Al0.933Co0.067P (F-43m), random alloy | DFT (r2SCAN) | energy of formation -0.7 eV/atom
Nb2O5(100) [C2/c] grown on Bi2O2Te(112) [I4/mmm] | r2SCAN+rVV10 with HSE06 band edges (remark: this method missed its lab check) | conduction offset (film less substrate) 0.41 eV
ferroelectric orthorhombic hafnium(IV) oxide, Co_i defect | r2SCAN with HSE06 band edges | transition level above valence band (+3/+2) 1.96 eV | transition level below conduction band (+3/+2) 4.12 eV | transition level above valence band (+2/+1) 2.58 eV | transition level below conduction band (+2/+1) 3.50 eV | transition level above valence band (+1/0) 3.99 eV | transition level below conduction band (+1/0) 2.10 eV
P3ScZn3 (P6_3/mmc), CB electrons | r2SCAN + spin-orbit coupling (remark: The undoped crystal's own electrons and holes change the coefficient by 10 μV/K or more up to 10¹⁸ per cm³ at 300 K, up to 10¹⁹ at 600 K and up to 10²⁰ at 900 K, and the second set's often at heavier doping and lower temperature too. Those values, of which some even have their sign reversed, hang on the gap, and on giving electrons and holes the same relaxation time. r2SCAN usually makes a gap too narrow) | Seebeck coefficient at 600 K (doping 1e+18 per cm³) 3 μV/K